Within a fit to the RPA's screening (on r²SCAN's bands), 3C-SiC [F-43m] is found to have a reciprocal screening length of 1.43 Å⁻¹.

Within a fit to the RPA's screening (on r²SCAN's bands), orthorhombic TiSn3O8 [Immm] is found to have a reciprocal screening length of 1.43 Å⁻¹.

cubic SrThAs2 [Fd-3m] was studied in a fit to the RPA's screening (on r²SCAN's bands), where its reciprocal screening length equals 1.23 Å⁻¹.

rhombohedral TiSnCl6 [R3] was studied in a fit to the RPA's screening (on r²SCAN's bands), where its reciprocal screening length equals 1.19 Å⁻¹.